DFT results

1. ZrSi in Fm-3m: HSE06 electronic density of states near the Fermi level (within about 0.2 eV) 0.193 states/eV per atom, ⟨v_F⟩ 5.229 10⁵ m/s